[ωB97M-V/SMD//B3LYP-D4] the second transition state in the aqueous oxidation of the Ge-Si bond of GeH2(SiH3)-SiH3 (a cluster model of SiGe) by H2O2, 1 further explicit water, etchant at 1 mol/L, multistep oxidation; at this point: Ge-O forms, Ge-Si breaks and O-O breaks: Ge-Si Wiberg bond order (bond to the leaving group) = 0.85, central Ge atomic charge (IAO) = 0.02 e, IAO atomic charge on the departing Si atom = 0.59 e, forming-bond Ge–O Wiberg index = 0.09